crystal  space group  theory  shear modulus (VRH average) [GPa]  Young's modulus (Voigt–Reuss–Hill average) [GPa]  ν_VRH
C8H6O2  #14  rVV10  4.73  12.35  0.305